Simulation summary

C2CaFeMn (Fdd2) by TM (remark: doubtful: it includes the strain energy of another functional's geometry) => ΔE_mix vs. Fddd CaFe2C2 and Fddd CaMn2C2 6.899 meV per atom